formula & system & theory & remark & ¹⁷O NMR quadrupolar coupling parameter C_Q [MHz] & ηQ \\
\hline
low-density amorphous structure of InGaZnO4 at 4.75 grams per cubic centimetre & O atom (bonded to 1 In and 2 Zn at 1.88 to 2.01 Å), defect-free, melt-quenched sample 8 & r²SCAN & such values missed their lab check; a learned potential made the glass & 5.00 & 0.68 \\